Computed values

- substitutional nitrogen impurity (N_O) in amorphous InGaZnO4, EF at CBM, vs. ½N2 and ½O2, original O-site coordination: 1 Zn (1.91 Å) + 3 In (2.09, 2.18, 2.27 Å): HSE (remark: a learned potential made the glass; not checked against measurements, and a related check on crystals missed; a single hole may be bound too weakly; one site in one model) energy of formation for charge state 0 4.86 eV
- RuF adsorbed on Ru(0001) precovered with 23.6 B per nm², 1.02 nm² cell: r²SCAN+rVV10//rev-vdW-DF2 (remark: the same calculation in rev-vdW-DF2 missed its lab check on clean surfaces; the layer has a lower arrangement that the search missed; the search may have missed a lower arrangement of the layer) formation energy referenced to solid Ru and gas-phase HF and H2 -1.06 eV, change in adsorption energy relative to the clean surface (positive = weaker binding) -1.24 eV